Computed values

Within r²SCAN+rVV10, Cu2SrBa in P-3m1 is found to have an exfoliation energy of 42.4 meV/Å², an exfoliation energy of 173 meV/atom, a layer states at Fermi level of 0.71 per eV per atom, a layer step in vacuum level of 0.14 eV and a layer thickness between outermost nuclei of 4.05 Å.
Within r²SCAN+rVV10, AlAuTe2 in Ibam is found to have an exfoliation energy of 19.6 meV/Å², an exfoliation energy of 116 meV/atom, a layer ionisation energy of 5.27 eV and a layer electron affinity of 3.34 eV.
BiCaSrI in R-3m was studied in r²SCAN+rVV10, where its exfoliation energy equals 11.2 meV/Å², its exfoliation energy equals 32 meV/atom and its layer ionisation energy equals 5.50 eV.
AlRhCa2 in R3m was studied in r²SCAN+rVV10, where its exfoliation energy equals 46.6 meV/Å², its exfoliation energy equals 176 meV/atom, its layer states at Fermi level equals 0.70 per eV per atom, its layer work function equals 2.93 eV and its layer thickness between outermost nuclei equals 3.78 Å.
indium(I) chloride in Cmcm was studied in r²SCAN+rVV10, where its exfoliation energy equals 20.6 meV/Å², its exfoliation energy equals 96 meV/atom, its layer ionisation energy equals 5.63 eV, its layer electron affinity equals 2.39 eV and its layer thickness between outermost nuclei equals 3.57 Å.
Within r²SCAN+rVV10, AuBa2 in C2/m is found to have an exfoliation energy of 43.2 meV/Å², an exfoliation energy of 247 meV/atom, a layer states at Fermi level of 1.32 per eV per atom, a layer work function of 2.71 eV and a layer net moment of 0.53 μB per formula unit.
Within r²SCAN+rVV10, Pt2TeSe in R3m is found to have an exfoliation energy of 41.9 meV/Å², an exfoliation energy of 134 meV/atom, a layer states at Fermi level of 0.57 per eV per atom, a layer step in vacuum level of 0.45 eV and a layer thickness between outermost nuclei of 3.96 Å.
ScBiBr6 in C2 was studied in r²SCAN+rVV10, where its exfoliation energy equals 10.9 meV/Å², its exfoliation energy equals 57 meV/atom, its layer ionisation energy equals 7.37 eV and its layer electron affinity equals 3.86 eV.
PdTa2Te7 in C2/m was studied in r²SCAN+rVV10, where its exfoliation energy equals 23.3 meV/Å², its exfoliation energy equals 89 meV/atom, its layer states at Fermi level equals 0.14 per eV per atom, its layer band overlap equals 0.03 eV and its layer work function equals 4.68 eV.
Within r²SCAN+rVV10, SrPb2(BO3)2 in P-3 is found to have an exfoliation energy of 13.7 meV/Å², an exfoliation energy of 28 meV/atom, an exfoliation energy from a better stacking of 14.3 meV/Å² and a layer ionisation energy of 5.30 eV.
La4N3 in R-3m was studied in r²SCAN+rVV10, where its exfoliation energy equals 95.4 meV/Å², its exfoliation energy equals 164 meV/atom, its layer states at Fermi level equals 0.75 per eV per atom, its layer work function equals 3.82 eV and its layer thickness between outermost nuclei equals 8.81 Å.
FeBaSi in Cmcm was studied in r²SCAN+rVV10, where its exfoliation energy equals 37.4 meV/Å², its exfoliation energy equals 107 meV/atom, its exfoliation energy from a better stacking equals 40.9 meV/Å², its layer states at Fermi level equals 0.68 per eV per atom and its layer work function equals 2.68 eV.